[HSE06] Si, defect pair of a substitutional B impurity and a Mn interstitial (B_Si–Mnᵢ), charge 0, spin 2, about Cs symmetry, nucleus: B with 4 Si at 2.08 to 2.15 Å and 1 Mn at 2.25 Å, part of the defect, 2.25 Å from the atom with the most spin (remark: in a test radical the isotropic part was over 25% off the all-electron value): smallest-magnitude ¹¹B A-tensor principal component = -3.91 MHz, intermediate-magnitude principal value of the ¹¹B hyperfine tensor = -6.68 MHz, ¹¹B principal hyperfine component Azz (largest in magnitude) = -7.02 MHz, part of the ¹¹B hyperfine constant a_iso due to core-electron spin polarization = -1.06 MHz
[HSE06] 4H-SiC (No. 186), B interstitial (Bᵢ), 4H polytype, charge 0, spin 1/2, about Cs symmetry, nucleus: B with 1 C at 1.39 Å and 2 Si at 1.87 to 1.90 Å, part of the defect, 1.39 Å from the atom with the most spin (remark: this charge is never the stable one; in a test radical the isotropic part was over 25% off the all-electron value): smallest-magnitude ¹¹B A-tensor principal component = -6.54 MHz, intermediate-magnitude principal value of the ¹¹B hyperfine tensor = -24.6 MHz, ¹¹B principal hyperfine component Azz (largest in magnitude) = -31.3 MHz, part of the ¹¹B hyperfine constant a_iso due to core-electron spin polarization = -7.22 MHz
[HSE06] alpha-quartz SiO₂, defect pair of a substitutional B impurity at the Si site and a Cu interstitial (B_Si–Cuᵢ), charge -1, spin 1/2, about C2 symmetry, nucleus: B with 4 O at 1.43 to 1.51 Å, part of the defect, 2.65 Å from the atom with the most spin (remark: this charge is never the stable one; in a test radical the isotropic part was over 25% off the all-electron value): smallest-magnitude ¹¹B A-tensor principal component = 0.00 MHz, intermediate-magnitude principal value of the ¹¹B hyperfine tensor = 0.27 MHz, ¹¹B principal hyperfine component Azz (largest in magnitude) = 1.02 MHz, part of the ¹¹B hyperfine constant a_iso due to core-electron spin polarization = 0.12 MHz
[HSE06] cubic BN, B-site vacancy (VB), charge -1, spin 1, about Cs symmetry, nucleus: B with 4 N at 1.49 to 1.58 Å, 3.06 Å from the atom with the most spin (remark: in a test radical the isotropic part was over 25% off the all-electron value): smallest-magnitude ¹¹B A-tensor principal component = -4.53 MHz, intermediate-magnitude principal value of the ¹¹B hyperfine tensor = -6.77 MHz, ¹¹B principal hyperfine component Azz (largest in magnitude) = -7.32 MHz, part of the ¹¹B hyperfine constant a_iso due to core-electron spin polarization = 0.69 MHz